With spin-polarized r2SCAN+rVV10 on geometries relaxed without spin, we obtain for a slab of hexagonal wurtzite Al0.67Sc0.33N(0001) in contact on both sides with the Ti-terminated surface of short-circuited TiB2(0001) electrodes (film thickness: 8 cation planes, alloy order: zigzag minority-cation chains, electrodes: AlB2-type TiB2 strained to the film, interfaces: abrupt, single domain) (remark: the same calculation in HSE06 missed its lab check; the electrode is strained by up to 6.8%; sensitive to spin) a Schottky barrier for electrons ΦBn (P away from the contact) of 0.53 eV, an n-type Schottky barrier with polarisation pointing towards the interface of 1.62 eV, a hole Schottky barrier height with polarization pointing away from the interface of 2.89 eV and a hole SBH at the interface on the head side of the polarization vector of 1.80 eV.